Simulation summary

crystal  case  theory  remark  energy relative to 0.667 rock-salt SrO + 0.333 rock-salt BaO [meV per formula unit]
(001)-oriented rock-salt SrO/BaO superlattice  2 and 1 cation planes in turn, stress-free  LDA  not checked against measurements  70.8